First-principles data

Q: What does r2SCAN+rVV10 give for the (100) surface of CoPt2 [I4/mmm] (5.4 Å film)?
A: The magnetic moment is 0.97 μB/atom.